Calculated properties

## amorphous InGaZnO₄ generated with a cooling rate of 270 K/ps, O atom (neighbours Ga at 1.86 Å (which has 4 O), Ga at 1.93 Å (3 O), Zn at 2.06 Å (5 O), In at 2.51 Å (5 O); 2.58 Å from the defect) at an O vacancy holding one H (charge +1; as H on metal; the missing O was bonded to 2 In, 1 Ga and 1 Zn; nearest metals Ga at 1.8 Å, Zn at 2.2 Å, In at 2.6 Å, In at 2.8 Å and Ga at 3.3 Å)
r2SCAN results
remark: such values missed their lab check; a learned potential made the glass
¹⁷O quadrupolar coupling constant C_Q: 2.84 MHz
η (EFG): 0.53